## MnTl$_2$F$_4$ (space group No. 139)
r2SCAN+U results
nearest neighbours (Mn–F): 2.11 Å
nearest neighbours (Tl–F): 2.74 Å